First-principles data

formula & case & theory & remark & E$_A$ (Arrhenius) for volatile product desorption at 250 °C [eV] & log10 k$_{des}$ (k$_{des}$ in s⁻¹) for the gaseous product at 250 °C \\
\hline
AlN(0001) slab in which three of every four top aluminum atoms carry NH$_2$ and the fourth carries NH$_3$ & reaction N-H* + MoOCl4 → N-MoOCl3* + HCl, 10 Pa gas pressure, 1.00 nm² cell & transition-state theory on HSE06-D3(BJ)//r²SCAN+rVV10 & not checked against measurements; other bonds change too; the adsorbed by-product has given its proton to another atom; the polar slab has an unscreened field & 0.45 & 12.1 \\
amorphous HfO$_2$ surface bearing 6.7 OH groups per nm² & reaction [C6H6N]* + Hf(MeCp)2Me2 → Me* + [C6H6N]Hf(MeCp)2Me (Hf(MeCp)2Me2 = dimethylbis(methylcyclopentadienyl)hafnium) at a full inhibitor layer of aniline (bound by aniline + OH* → C6H6N* + H2O; 4.2 per nm²), 10 Pa gas pressure, 1.19 nm² cell & transition-state theory on rev-vdW-DF2//r²SCAN+rVV10 & not checked against measurements; one patch of a glass that a learned potential made; with estimated vibrations & 1.01 & 10.1 \\
β-Si$_3$N$_4$(0001) with 6.0 OH/nm² and 6.0 NH/nm² & reaction O-H* + Ru(acac)3 → O-Ru(acac)2* + Hacac (Ru(acac)3 = tris(acetylacetonato)ruthenium), 10 Pa gas pressure, 1.50 nm² cell & transition-state theory on optB88-vdW//r²SCAN+rVV10 & not checked against measurements; a lower, reacted state exists; the slab has a lower form & 1.37 & 6.0 \\
methylated amorphous SiO2 (a model of SiOCH), with 2.8 Si-CH3 and 1.4 OH per nm² & reaction O-H* + AlMe2(OiPr) → O-AlMe2* + iPrOH (AlMe2(OiPr) = isopropoxodimethylaluminium), 1.45 nm² cell, gas at 10 Pa & transition-state theory on HSE06-D3(BJ)//r²SCAN+rVV10 & not checked against measurements; an upper limit; one patch of a glass that a learned potential made; the slab may have a lower form & 1.31 & 5.4 \\